DFT results

formula  symmetry  case  theory  remark  result
LiLuTe2  I41/amd  -  r²SCAN+rVV10  -  net magnetization 0.00 μB/atom
Ga3MnNi3Si2  Cm  -  r2SCAN meta-GGA  -  maximum on-site magnetic moment 2.75 μ_B; saturation magnetization 0.00 T; modulus of the electron spin polarization P(EF) 0.0 %; magnetic energy difference ΔE = E_other − EFM (lowest-energy other order) -62 meV per magnetic atom
CoIr2P3Rh3  Imm2  -  DFT (PBEsol)  -  net magnetization 0.00 μB/atom
NaInBr2  R-3m  -  HSE06 hybrid DFT  -  calculated lowest direct bandgap 3.29 eV
InRhSn  Fmmm  -  r2SCAN meta-GGA  -  formation enthalpy -0.39 eV/atom
silver containing trace antimony at 410 °C under an applied −1.5 GPa  -  -  PBEsol energies in the five-frequency model  positive pressure is hydrostatic tension  activation energy for solute diffusion 1.71 eV
MoS2: monolayer MoS2 with 1 Ni and 3 O added, structure 4b802b  -  -  r2SCAN meta-GGA  -  E_rel (start = 0) -0.25 eV
lithium magnesium nitride  Pnma  C substituting for N  the study of a defect (r²SCAN, against HSE06's band edges)  -  defect formation energy at mid-gap under the most favorable growth conditions 2.00 eV
CaThGe3  Cmcm  (010) surface  r2SCAN meta-GGA  -  work function 2.34 eV
thorium monoxide (331) surface  Fm-3m  -  r²SCAN+rVV10  -  surface formation energy 1.58 J m⁻²
SiC: 4H-SiC with 1 Al and 2 C added, and 2 Si removed, in charge state −1, structure f22872  -  -  r2SCAN meta-GGA  -  E_rel (start = 0) -0.87 eV
Ba2Bi2Ca2O  I4/mmm  -  r²SCAN+rVV10  -  net magnetization 0.00 μB/atom
Ra2Pt  Fm-3m  (111) surface  r²SCAN+rVV10  -  work function 2.50 eV
O8SnV2Zn  C2/m  -  r2SCAN meta-GGA  -  mass density 4.54 g/cc; energy above the convex hull of competing phases 8 meV/atom; cohesive energy 5.28 eV/atom
BaGaHSi  P3m1  -  HSE06 hybrid DFT  -  calculated lowest direct bandgap 1.53 eV
Nd4Ti3O12  R-3  -  r2SCAN meta-GGA  -  average volume per atom 11.9 Å^3/atom